Calculated properties

When the δ-Ni2Si(100) slab in which one Si atom 3.1 Å below the Ni-terminated surface is replaced by S (axes chosen so that b < a < c) is calculated with rev-vdW-DF2, the vertical position of S above the clean surface's outermost atoms is -2.95 Å, the distance of S from the ideal lattice position is 0.17 Å, the shortest S–Ni distance is 2.24 Å, the Bader charge on S is -0.55 e and the maximum host-atom displacement Δr_max is 0.18 Å.

When substitutional S on one Si site 3.1 Å below the Si-terminated C54-TiSi2(111) surface (a < b < c setting) is calculated with rev-vdW-DF2 (remark: the clean surface is partly reconstructed), the vertical position of S above the clean surface's outermost atoms is -3.18 Å, the distance of S from the ideal lattice position is 0.07 Å, the shortest S–Ti distance is 2.44 Å, the shortest S–Si distance is 2.58 Å, the Bader charge on S is -1.08 e and the maximum host-atom displacement Δr_max is 0.17 Å.

We ran rev-vdW-DF2 on S in place of one Al atom 2.4 Å below the Al(111) surface (S relaxes off the site) and found that its vertical position of S above the clean surface's outermost atoms is -1.73 Å, its distance of S from the ideal lattice position is 1.10 Å, its shortest S–Al distance is 2.38 Å, its Bader charge on S is -1.60 e and its maximum host-atom displacement Δr_max is 0.61 Å.

We ran rev-vdW-DF2 on S in place of one Rh atom 0.7 Å below the stepped Rh(211) surface (S relaxes off the site) (remark: metastable, as a structure with a displaced host atom lies over 1 eV lower) and found that its vertical position of S above the clean surface's outermost atoms is 0.58 Å, its distance of S from the ideal lattice position is 1.54 Å, its shortest S–Rh distance is 2.20 Å, its Bader charge on S is -0.26 e and its maximum host-atom displacement Δr_max is 0.43 Å.

When substitutional S at a site 2.2 Å below the W(110) surface is calculated with rev-vdW-DF2, the vertical position of S above the clean surface's outermost atoms is -1.75 Å, the distance of S from the ideal lattice position is 0.46 Å, the shortest S–W distance is 2.39 Å, the Bader charge on S is -0.85 e and the maximum host-atom displacement Δr_max is 0.09 Å.

When S substituting for one Si atom at a depth of 4.5 Å in Si-terminated IrSi(011) (axes chosen so that b < a < c) is calculated with rev-vdW-DF2 (remark: a whole plane shifted sideways, so it may depend on the slab's size), the vertical position of S above the clean surface's outermost atoms is -4.43 Å, the distance of S from the ideal lattice position is 0.28 Å, the shortest S–Ir distance is 2.38 Å, the shortest S–Si distance is 2.87 Å, the Bader charge on S is -0.30 e and the maximum host-atom displacement Δr_max is 0.37 Å.

When S substituting for one Si atom at a depth of 1.5 Å in Si-terminated CoSi2(111) is calculated with rev-vdW-DF2, the vertical position of S above the clean surface's outermost atoms is -1.43 Å, the distance of S from the ideal lattice position is 0.03 Å, the shortest S–Co distance is 2.22 Å, the Bader charge on S is -0.58 e and the maximum host-atom displacement Δr_max is 0.13 Å.

When S in place of one W atom 5.1 Å below the Si-terminated tetragonal WSi2(112) surface (S relaxes off the site) is calculated with rev-vdW-DF2, the vertical position of S above the clean surface's outermost atoms is -5.16 Å, the distance of S from the ideal lattice position is 0.87 Å, the shortest S–Si distance is 2.25 Å, the shortest S–W distance is 2.60 Å, the Bader charge on S is -1.32 e and the maximum host-atom displacement Δr_max is 0.30 Å.